We ran SevenNet-0 (machine-learned potential) on SrPtPdO6 (P312) and found that its heat of formation is -1.03 eV atom⁻¹.
We ran MS-PBEl on Al5Cu2Ag2Ni (Cm) (remark: doubtful: it includes the strain energy of another functional's geometry) and found that its heat of formation is -0.26 eV atom⁻¹.
When NiY2Ge (P21/m) is calculated with r²SCAN, the heat of formation is -0.74 eV atom⁻¹.
We ran r2SCAN+rVV10 on MgTi4N5 (Immm) and found that its heat of formation is -1.88 eV atom⁻¹.
When Fe5Hf (F-43m) is calculated with r²SCAN, the heat of formation is -0.13 eV atom⁻¹.
We ran PBEsol on Sn7Au2Ni4 (C2/m) and found that its heat of formation is -0.25 eV atom⁻¹.
We ran HSE06 on Pt4Rh (R-3m) (remark: doubtful: it includes the strain energy of another functional's geometry) and found that its heat of formation is 0.00 eV atom⁻¹.
We ran r²SCAN on ordered CsK0.5Rb0.5Te2Se (Cm) and found that its heat of formation is -0.87 eV atom⁻¹.
When ordered Sr0.5Ca1.5IrAuIn4 (Cm) is calculated with HSE06, the heat of formation is -0.55 eV atom⁻¹.
When GaAlCu3Y2 (Cm) is calculated with r2SCAN+SOC, the heat of formation is -0.41 eV atom⁻¹.
When In3Rh2 (P-3m1) is calculated with r²SCAN, the heat of formation is -0.46 eV atom⁻¹.
When AgKF6 (R-3m) is calculated with r²SCAN, the heat of formation is -1.50 eV atom⁻¹.
When laurionite-type SrHOI is calculated with PBEsol, the heat of formation is -1.98 eV atom⁻¹.
We ran WC on SnAg2MgTe4 (I-42m) (remark: doubtful: it includes the strain energy of another functional's geometry) and found that its heat of formation is -0.25 eV atom⁻¹.
We ran HSE06 on ZnZr2Si (Amm2) (remark: doubtful: it includes the strain energy of another functional's geometry) and found that its heat of formation is -0.67 eV atom⁻¹.
We ran r2SCAN+SOC on ordered Cd0.8Zn0.2Se0.2Te0.8 (I-4m2) (remark: doubtful: it includes the strain energy of another functional's geometry) and found that its heat of formation is -0.58 eV atom⁻¹.